Simulation summary

Calculations on HfWS2Se2 [C2/m] with r2SCAN+rVV10 yield a mean distance from the W site to its 6 nearest neighbours of 2.523 Å.
With PBEsol, we obtain for Ti2TaWC4 [P2/m, no. 10] a mean distance from the W site to its 6 nearest neighbours of 2.171 Å.